1. near-interface V_Ga-H defect in an Al2SiO5/GaN(0001) stack, 3.5 Å deep in GaN, interface 1, Ga-face (0001) GaN/Al2SiO5: r²SCAN (remark: one site in one model; the defect moves or rebonds away from this site; includes a wider rearrangement of the stack; not checked against measurements) binding energy of H (positive for bound) referenced to the H interstitial 5.1 Å deep in GaN, EF at midgap of GaN 3.25 eV
2. (0001) face of beta-Si3N4 bearing 6.0 NH2 and 6.0 NH species per square nanometre, Sb atom (in C4H10O2Sb; bonded to 2 O, and to N of the surface) of the adsorbed product of the step N-H* + Sb(OEt)3 → N-Sb(OEt)2* + EtOH, coverage 0.67 × 10¹⁴ cm⁻²: r2SCAN on r2SCAN+rVV10 geometries (remark: the product may have lower forms) ground-state QTAIM charge of Sb 1.76 e
3. hydroxylated hexagonal La2O3(0001), with 10.0 OH per nm², band of the O-H stretch of weakly hydrogen-bonded OH bonded to three La (the higher in wavenumber of 2 such; one mode per cell) at the reacting site after the step O-HfCl3* + H2O → O-HfCl2(OH)* + HCl (earlier: HfCl4 binds at O-H and loses Cl as HCl), 1.2 nm² cell: GGA-PBEsol (remark: not checked against measurements; one of several forms of this termination; the product may have lower forms) infrared intensity I⊥ (per cell, field perpendicular to the surface plane) 14 km/mol
4. excess helium atom in a-Ti37Al27C36, in one cell, at the highest saddle of the easiest endless path, with nearby atoms Ti 1.82, Al 2.17, Al 2.36 Å away: r²SCAN (remark: a learned potential made the glass) Bader atomic charge q(He) -0.17 e, estimated helium partial volume v_He 9.1 Å³, maximum atomic displacement in the host (occurring for Al) 0.39 Å
5. the aqueous cleavage of the Ge-N bond of GeF3-NHGe(OH)3 (a cluster model of the oxidised surface of a nitride of Ge) by H3PO4, 3 further explicit waters, etchant at 1 mol/L, associative path: r2SCAN-D4/SMD//B3LYP-D4 (remark: this method missed its lab check) relative Gibbs energy of the pre-reactive complex (25 °C, separated reactants as zero) 14.9 kJ/mol, free energy of intermediate 1 (adduct) at 25 °C with respect to the separated reactants -43.8 kJ/mol, relative Gibbs energy of TS2 (hydrogen transfer, 25 °C, separated reactants as zero) -25.4 kJ/mol, Gibbs free energy change from the separated reactants to the second intermediate, an adduct, at 25 °C -35.4 kJ/mol, ΔG(INT3, adduct) vs. separated reactants at 25 °C -85.5 kJ/mol, ΔG(isolated reactants → H-transfer TS4) at 25 °C -88.5 kJ/mol
6. amorphous Si2N2O with 1.7 NH2, 3.4 OH and 3.4 NH per nm², etch step (*N)(*O)2Si(NH2) + HF(g) + HF(g) → (*N)(*O)SiF(NH2) + *OH + HF(g) (HF breaking the Si-O back bond, with a second HF as the proton's relay), at the Si that starts bonded to O at 1.63, O at 1.64, N at 1.71 and N at 1.72 Å, whose 1.63 Å bond breaks, 1.18 nm² cell: r2SCAN+rVV10 (remark: its edge-sharing tetrahedra may be unusually reactive; one patch of a glass that a learned potential made; one site of one small amorphous model; the surface is metastable, as it has a lower form) theoretical post-step slab gap (thin slab, incl. surface states, free of gaseous products) 4.49 eV
7. otherwise H-saturated Si(001)(2×1), reaction GeH3SiH3(g) → GeH2SiH3* + H* (dissociative adsorption) at neighbouring atoms of two dimers in one row (bare Si and bare Si), 2.36 nm² surface cell: transition-state theory on rev-vdW-DF2//r2SCAN+rVV10 (remark: r2SCAN+rVV10 missed its lab check on barriers) log10 r (r in s⁻¹ per free site), from the gas phase at 1 Torr and 600 °C 4.4, log10 r (r in s⁻¹ per free site), from the gas phase at 1 Torr and 800 °C 3.9, log10 r (r in s⁻¹ per free site), from the gas phase at 1 Torr and 1000 °C 3.6, log10 k_ads→TS (k in s⁻¹) at 400 °C 12.1, log10 k_ads→TS (k in s⁻¹) at 600 °C 12.1, log10 k_ads→TS (k in s⁻¹) at 800 °C 12.2
8. monoclinic zirconia (P2_1/c), vanadium on the zirconium site, charge -2, spin 3/2, about C1 symmetry, nucleus: Zr with 7 O at 2.03 to 2.28 Å, 3.14 Å from the atom with the most spin: DD-PBE0 on HSE06 geometries net unpaired spin inside the atomic Voronoi polyhedron 0.006 electrons